First-principles data

Formula	Symmetry	Theory	Heat of formation [eV per atom]
yttrium bismuth sulfide Y₂BiS₂	I4/mmm, No. 139	r²SCAN	-1.5
Ti₃TeSe	Cmcm, No. 63	rev-vdW-DF2	-0.7